DFT results

[PBEsol] β-Si₃N₄(0001) surface terminated with 6.0 NH₂ and 6.0 NH per nm², band of the Si-N stretch of NH2 bonded to Hf and Si (3 modes per cell) at the reacting site after the step N-H* + HfI4 → N-HfI3* + HI, slab model with a cell area of 1.5 nm² (remark: not checked against measurements; the product may have lower forms): IIR per cell (E ⊥ surface) = 99 km/mol